Calculated properties

## BaCa2Mg [P4/mmm]
MACE-MPA-0 (machine-learned potential) results
elastic constant C44: 13.36 GPa
Poisson's ratio (Hill average): 0.255
longitudinal speed of sound in a polycrystal: 3.543 km/s
transverse speed of sound in a polycrystal: 2.032 km/s
elastic Debye temperature: 194.3 K

## ScIn3GaN5 [R3m]
PET-MAD-S 1.6+D3(BJ) (machine-learned potential) results
elastic constant C44: 44.55 GPa
Poisson's ratio (Hill average): 0.331
longitudinal speed of sound in a polycrystal: 6.030 km/s
transverse speed of sound in a polycrystal: 3.032 km/s
elastic Debye temperature: 416.1 K

## K2CdSiO4 [I-4]
MACE-MPA-0 (machine-learned potential) results
remark: doubtful: it relaxed to a cell whose proportions differ from the given one's by over 8%
elastic constant C44: 34.84 GPa
Poisson's ratio (Hill average): 0.334
longitudinal speed of sound in a polycrystal: 4.823 km/s
transverse speed of sound in a polycrystal: 2.406 km/s
elastic Debye temperature: 313.8 K

## Y2PdRh [P4/mmm]
PET-OMAD-S (machine-learned potential) results
elastic constant C44: 34.35 GPa
Poisson's ratio (Hill average): 0.358
longitudinal speed of sound in a polycrystal: 4.207 km/s
transverse speed of sound in a polycrystal: 1.980 km/s
elastic Debye temperature: 244.2 K

## CaCd4Zn2 [I4/mmm, #139]
MACE-MPA-0 (machine-learned potential) results
elastic constant C44: 16.14 GPa
Poisson's ratio (Hill average): 0.414

## Pb4CdS3Se2 [R3m, #160]
MACE-MPA-0 (machine-learned potential) results
elastic constant C44: 24.95 GPa
Poisson's ratio (Hill average): 0.335
longitudinal speed of sound in a polycrystal: 3.138 km/s
transverse speed of sound in a polycrystal: 1.564 km/s
elastic Debye temperature: 174.2 K

## Cd6ZnS7 [R3m]
PET-OMat-S (machine-learned potential) results
elastic constant C44: 15.98 GPa
Poisson's ratio (Hill average): 0.348
longitudinal speed of sound in a polycrystal: 4.189 km/s
transverse speed of sound in a polycrystal: 2.025 km/s
elastic Debye temperature: 230.8 K

## Cs2MgPbSe4 [I-42m, #121]
PET-OMAD-S (machine-learned potential) results
elastic constant C44: 9.36 GPa
Poisson's ratio (Hill average): 0.258
longitudinal speed of sound in a polycrystal: 2.568 km/s
transverse speed of sound in a polycrystal: 1.466 km/s
elastic Debye temperature: 152.2 K